When Sb on Ga's site in wurtzite GaN [P63mc] (charge +1, spin 1/2, about C3v symmetry, nucleus: Ga with 4 N at 1.92 to 1.97 Å, 3.88 Å from the atom with the most spin, mean of 6 alike) is calculated with DD-PBE0 on HSE06 geometries, the ⁶⁹Ga nuclear quadrupole coupling eQV_zz/h is 13.0 MHz and the atomic spin population (Voronoi partitioning) is 0.003 electrons.